DFT results

[r²SCAN] Nb2Mn3Ru in C2, 99Ru Mössbauer spectroscopy: ruthenium isomer shift referenced to metallic ruthenium = 0.21 mm/s, e²qQ for Ru = -0.09 mm/s, EFG Vzz (Ru) = -1.14 ×10²¹ V/m², ruthenium electric field gradient (EFG) asymmetry parameter = 0.16
[r²SCAN] CrFeRuGa in Imm2, 99Ru Mössbauer spectroscopy: ruthenium isomer shift referenced to metallic ruthenium = -0.23 mm/s, e²qQ for Ru = 0.28 mm/s, EFG Vzz (Ru) = 3.55 ×10²¹ V/m², ruthenium electric field gradient (EFG) asymmetry parameter = 0.32
[r²SCAN] CaCoRu2B2 in Cmmm, 99Ru Mössbauer spectroscopy: ruthenium isomer shift referenced to metallic ruthenium = -0.20 mm/s, e²qQ for Ru = 0.52 mm/s, EFG Vzz (Ru) = 6.76 ×10²¹ V/m², ruthenium electric field gradient (EFG) asymmetry parameter = 0.36
[r²SCAN] Ba6RuAg in P-31c, 99Ru Mössbauer spectroscopy: ruthenium isomer shift referenced to metallic ruthenium = 0.13 mm/s, e²qQ for Ru = 0.01 mm/s, EFG Vzz (Ru) = 0.129 ×10²¹ V/m², ruthenium electric field gradient (EFG) asymmetry parameter = 0.00